DFT results

formula  system  theory  remark  transition level above the valence band top at +1% strain under uniaxial stress along [100] in the most favourable orientation (0/-1) [eV]
hafnon (hafnium orthosilicate)  Si_Hf–N_O complex, in its lowest form at each charge  HSE06 hybrid DFT  the supercell may bias an open shell's anisotropy; a charge isn't stable at this strain; not checked against measurements  2.355